Q: What does r2SCAN+rVV10 give for BaGa2SnS6 (space group C2/c)?
A: The mean Bader basin volume (Ba) is 25.1 Å³, the mean Bader basin volume (Ga) is 12.4 Å³, the mean Bader basin volume (Sn) is 16.2 Å³ and the mean Bader basin volume (S) is 28.5 Å³.

Task: estimate the r2SCAN result for Mg16AgZn12 (space group Cm).
Answer: states at the Fermi level 0.32 per eV per atom

Q: What does HSE06 give for NH$_4$(H$_3$PO$_4$)(H$_2$PO$_4$) (space group No. 14)?
A: The calculated least direct gap is 7.60 eV and the calculated band gap with spin-orbit coupling is 7.60 eV.

Task: estimate the r2SCAN result for Y$_3$RuRh$_2$ (space group No. 65).
Answer: plasma frequency 4.90 eV, rms Fermi velocity 7.13 ×10⁵ m/s, resistivity times mean free path 15.3 ×10⁻¹⁶ Ω m², lowest plasma frequency 4.86 eV, highest plasma frequency 4.94 eV and resistivity times mean free path along best axis 15.0 ×10⁻¹⁶ Ω m²

Q: What does r2SCAN give for rock-salt TmN (remark: 4f levels left out)?
A: The gap slope with pressure is -12.2 meV/GPa, the calculated gap slope with log volume is 2.31 eV, the calculated least direct gap slope with log volume is 3.05 eV and the hydrostatic bulk modulus is 188 GPa.

Q: What does r2SCAN give for Ti3Pd3Au2 (space group P4/mmm)?
A: The volume is 16.0 Å³/atom.

Task: estimate the r2SCAN result for Ca$_3$Zn$_4$Al$_2$ (space group No. 12).
Answer: elastic constant (C46) -8.0 GPa

Task: estimate the r2SCAN result for Y2MgSnN (space group P4/mmm).
Answer: mean Bader basin volume (Y) 16.2 Å³, mean Bader basin volume (Mg) 6.8 Å³, mean Bader basin volume (Sn) 44.6 Å³ and mean Bader basin volume (N) 17.9 Å³

Task: estimate the r2SCAN result for Ca$_3$Zn$_4$ (space group No. 71).
Answer: elastic constant (C44) 16.5 GPa, elastic constant (C55) 21.0 GPa and elastic constant (C66) 28.1 GPa

Task: estimate the r2SCAN result for PdCu$_4$Ag (space group No. 65).
Answer: permittivity at 633 nm (ε1) -10 and permittivity at 633 nm (ε2) 13

Task: estimate the r2SCAN result for NbNi$_5$ (space group No. 216).
Answer: hydrostatic bulk modulus 221 GPa

Task: estimate the r2SCAN result for Au$_4$Ga$_2$Sn (space group No. 65) (remark: elastically unstable).
Answer: elastic constant (C11) 129 GPa, elastic constant (C12) 85.0 GPa, elastic constant (C13) 93.0 GPa, elastic constant (C22) 172 GPa, elastic constant (C23) 66.1 GPa and elastic constant (C33) 94.8 GPa

Q: What does r2SCAN+rVV10 give for K$_2$CeSc$_2$Se$_6$ (space group No. 12)?
A: The elastic constant (C46) is 6.8 GPa.

Q: What does r2SCAN give for Li$_2$PdTeO$_6$ (space group No. 34)?
A: The distance to the next valence band is 0.00 eV.

Q: What does r2SCAN give for Cs$_2$In$_2$(Te$_4$O$_{10}$)(TeO$_3$)$_2$ (space group No. 2)?
A: The r2SCAN gap without the coupling is 3.55 eV.

Task: estimate the r2SCAN+rVV10 shifted to the HSE06 gap result for ScSbTe (space group No. 62).
Answer: calculated onset above band gap 0.50 eV, onset of direct absorption at 10 per μm 0.89 eV, direct absorption at 589 nm 48 per μm and efficiency of an ideal solar cell 0.5 μm thick by direct absorption 3.0 %

Task: estimate the r2SCAN+U result for Cs3CrO4 (space group C2).
Answer: other spins edge below the valence band top 2.44 eV and other spins edge above the conduction band bottom 0.80 eV

Q: What does r2SCAN give for Rh$_2$Sn (space group No. 62)?
A: The resistivity times mean free path along worst axis is 25.4 ×10⁻¹⁶ Ω m² and the spin polarisation of current is 15 %.

Q: What does r2SCAN give for Ni$_3$Ir (space group No. 65)?
A: The site moments (Ir) is 0.42 μB.

Q: What does r2SCAN+U give for Sr$_2$TaWO$_6$ (space group No. 225)?
A: The electron density of states mass is 1.4 m_e, the effective density of conduction states at 300 K is 4e+19 per cm³, the distance to the next conduction band of its spin is 0.86 eV, the hole mass is 1.4 m_e, the hole density of states mass is 2.9 m_e and the effective density of valence states at 300 K is 1.3e+20 per cm³.

Task: estimate the r2SCAN+rVV10 result for Sr6As3F (space group Cmc21).
Answer: nearest neighbours (Sr–F) 2.47 Å and nearest neighbours (Sr–As) 3.08 Å

Q: What does r2SCAN give for PbHfS3 (space group Pnma)?
A: The bulk over shear modulus is 1.56, the longitudinal sound speed is 3.01 km/s, the transverse sound speed is 1.77 km/s, the mean sound speed is 1.96 km/s, the Debye temperature is 202 K and the minimum lattice thermal conductivity is 0.43 W/(m K).

Q: What does r2SCAN give for CaCoN (space group No. 123)?
A: The hole mass (in the ab plane) is 0.11 m_e and the hole mass (along c) is 5.4 m_e.

Q: What does r2SCAN give for RuRhGaSn (space group F-43m)?
A: The electrons per atom (filled shells, Ga 4p) is 2.0, the band centre from the Fermi level (filled shells, Ga 4p) is -4.83 eV, the electrons per atom (filled shells, Sn 5s) is 1.1, the band centre from the Fermi level (filled shells, Sn 5s) is -9.20 eV, the electrons per atom (filled shells, Sn 5p) is 2.4 and the band centre from the Fermi level (filled shells, Sn 5p) is -5.04 eV.

Q: What does r2SCAN give for LaSc$_2$MgCu$_4$ (space group No. 166)?
A: The states at the Fermi level per eV per atom of its element (La 5d) is 1.09, the states at the Fermi level per eV per atom of its element (La 4f) is 0.11, the states at the Fermi level per eV per atom of its element (Sc 3d) is 1.12 and the states at the Fermi level per eV per atom of its element (Cu 3d) is 0.083.

Q: What does r2SCAN give for MnCo$_4$Al$_5$ (space group No. 123) (remark: metallic, and in good metals electrons carry most of the heat)?
A: The bulk over shear modulus is 1.35, the longitudinal sound speed is 7.04 km/s, the transverse sound speed is 4.30 km/s, the mean sound speed is 4.75 km/s, the Debye temperature is 622 K and the minimum lattice thermal conductivity is 1.7 W/(m K).

Q: What does r2SCAN give for PaPdCu4 (space group F-43m)?
A: The mean Bader basin volume (Pa) is 19.0 Å³, the mean Bader basin volume (Pd) is 18.1 Å³ and the mean Bader basin volume (Cu) is 12.4 Å³.

Q: What does r2SCAN give for CaCuP (space group No. 187)?
A: The interband ε2 (0.5 eV) is 5.9, the interband ε2 (0.75 eV) is 0.02, the interband ε2 (1 eV) is 0.00, the interband ε2 (1.25 eV) is 0.00, the interband ε2 (1.5 eV) is 0.04 and the interband ε2 (2 eV) is 7.0.

Task: estimate the r2SCAN+U+rVV10 result for RbTlCo$_2$Br$_8$ (space group No. 2).
Answer: field gradient Vzz (Co) 15.3 ×10²¹ V/m², field gradient's asymmetry (Co) 0.13, quadrupole coupling size (Co) 155 MHz and highest NQR line (Co) 33.2 MHz

Q: What does r2SCAN+rVV10 give for CsRbNaSb (space group No. 164)?
A: The electrons per atom (filled shells, Sb 5p) is 4.7 and the band centre from the valence band top (filled shells, Sb 5p) is -0.41 eV.

Q: What does r2SCAN give for Y3Ga4Si2 (space group C2/m)?
A: The interband ε2 (0.5 eV) is 12, the interband ε2 (0.75 eV) is 7.8, the interband ε2 (1 eV) is 16, the interband ε2 (1.25 eV) is 23, the interband ε2 (1.5 eV) is 25 and the interband ε2 (2 eV) is 32.

Task: estimate the r2SCAN+U shifted to the HSE06 gap result for Ba2ScWO6 (space group R-3m).
Answer: calculated onset above band gap 0.58 eV, onset of direct absorption at 10 per μm 1.30 eV, direct absorption at 589 nm 1.6 per μm and efficiency of an ideal solar cell 0.5 μm thick by direct absorption 11.1 %